When iron incorporated on the nickel sublattice (next to 1 La, 4 Ni, 3 Sn and 3 Y) in LaYNi4Sn2 intermetallic (space group P-6m2, #187) (1 in every 16 substituted) is calculated with MACE-MPA-0 (machine-learned potential), the substitution energy is 0.98 eV.
When a thin film exposing the (010) face of Mn2GeO4 (thickness ≈ 14 Å, Mg substituted for the outermost Mn) is calculated with HSE06, the total magnetic moment per atom is 0.95 μ_B/atom.
We ran SevenNet-l3i5 (machine-learned potential) on the scandium hafnium niobium nitride Sc3Hf2NbN6 (space group C2/m, #12) (remark: without LO-TO splitting) and found that its top zone-centre optical mode is 559 cm⁻¹.
When Sr6SeTe5 (space group C2/m) is calculated with HSE06, the calculated energy gap is 2.53 eV.
When In substituting for Ni in B2 NiAl (space group Pm-3m) (1 in 16) is calculated with PBEsol (remark: doubtful), the substitution energy is 3.02 eV.
When Ti5Al3 (space group Fmmm) is calculated with r2SCAN, the formation energy is -0.32 eV per atom.
When a (010)-oriented surface of zirconium titanium germanide Zr2Ti3Ge4 (space group P21/c, #14) (d_slab = 6.9 Å) is calculated with r2SCAN, the density of states within about 0.2 eV of the Fermi energy is 0.833 states/eV per atom.
We ran AM05 on La3Ru intermetallic (space group Pnma, #62) and found that its density of states within about 0.4 eV of the Fermi energy is 1.148 states/eV per atom.
When Ca substituting for Y in NaYPO4F (space group C2/m) (1 in 4) is calculated with PBEsol, the net spin magnetization integrated over the cell is 1 μ_B and the max. atomic spin moment m_s is 0.104 μ_B.
When ZrCoZn4 intermetallic (space group Pmma, #51) is calculated with PBEsol, the K_0 is 125 GPa.
We ran r2SCAN on RhSn4 intermetallic (space group P4/nbm, #125) and found that its unit cell dimension a is 6.324 Å, its c-axis length is 5.822 Å, its ρ_calc is 8.242 g/cm3, its mean distance to the closest neighbouring atom is 2.756 Å and its minimum distance between any two atoms is 2.756 Å.
When Zn substituting for Ni (site 2 of 5) in VNi12Ga3 (space group P4/mmm) (4.17% Zn) is calculated with r2SCAN, the density of states within about 0.4 eV of the Fermi energy is 0.664 states/eV per atom, the spin polarization near the Fermi level is -18.42 %, the net spin magnetization integrated over the cell is 1.726 μ_B and the max. atomic spin moment m_s is 0.161 μ_B.